DFT results

We ran DFT (LDA) on a Sn-on-As substitution (site 2 of 2) in orthorhombic Al2 As1 P1 (C222, #21) (1 of 18 replaced) and found that its calculated HOMO-LUMO energy gap ΔEHL is 0.000 eV.

When a neutral vacant Ge site (site 1 of 2) in rhombohedral Ge1 Si7 (R3m, #160) (48 atoms per supercell) is calculated with GFN1-xTB (tight binding), the calculated HOMO-LUMO energy gap ΔEHL is 0.000 eV.

We ran DFT-HSE06 on a Sn-on-Ge substitution in orthorhombic Ge1 Pd1 Zr1 (Pnma, #62) (1 of 8 replaced) and found that its calculated HOMO-LUMO energy gap ΔEHL is 0.000 eV.

We ran DFT-PBEsol on a Pb-on-Ti substitution in alpha2-Ti3Al (doped with 16.7% lead) and found that its calculated HOMO-LUMO energy gap ΔEHL is 0.000 eV.

When a neutral Ge interstitial in Ge2STe (R3m) (28-atom cell) is calculated with vdW-DF2, the calculated HOMO-LUMO energy gap ΔEHL is 0.000 eV.

When an Al-on-Ge substitution (site 6 of 8) in triclinic Ge8 Si3 Sn1 (P1, #1) (1 of 16 replaced) is calculated with r2SCAN+rVV10, the calculated HOMO-LUMO energy gap ΔEHL is 0.000 eV.

When Cr substituting for Sb in rhombohedral Sb2Te3 (R-3m) (1 in 14) is calculated with DFT-PBEsol, the calculated HOMO-LUMO energy gap ΔEHL is 0.100 eV.

We ran MGGAC on a Sb-on-S substitution (site 2 of 5) in triclinic S10 Ti2 Zr3 (P-1, #2) (1 of 20 replaced) and found that its calculated HOMO-LUMO energy gap ΔEHL is 0.000 eV.

When a Rh-on-In substitution in chalcopyrite CuInSe2 (1 of 8 replaced) is calculated with DFT-HSE06, the calculated HOMO-LUMO energy gap ΔEHL is 0.000 eV.

We ran DFT-PBEsol on a neutral Li interstitial in In5GaAs5Sb (Cm) (36-atom cell) and found that its calculated HOMO-LUMO energy gap ΔEHL is 0.000 eV.

We ran evGW0@r2SCAN on an Au-on-W substitution in monoclinic O4 Sr1 W1 (C2/c, #15) (1 of 4 replaced) and found that its calculated HOMO-LUMO energy gap ΔEHL is 1.903 eV.

We ran vdW-DF2 on a B-on-S substitution (site 2 of 3) in monoclinic S8 V5 (C2/m, #12) (1 of 16 replaced) (remark: doubtful) and found that its calculated HOMO-LUMO energy gap ΔEHL is 0.000 eV.